DFT results

At the HISS+SOC level, Cd5ZnTeS3Se2 (space group Cm, #8) (remark: doubtful: it includes the strain energy of another functional's geometry) shows a mixing enthalpy with respect to Cm Cd5ZnS4Se2 and Cm Cd5ZnTe4Se2 of 26.35 meV/atom.